DFT results

crystal & space group & theory & avg. NN distance at the Cd site (8 neighbors) [angstrom] \\
\hline
ZnCdSi$_{2}$O$_{6}$ & C2/c, no. 15 & GGA-PBEsol & 2.535 \\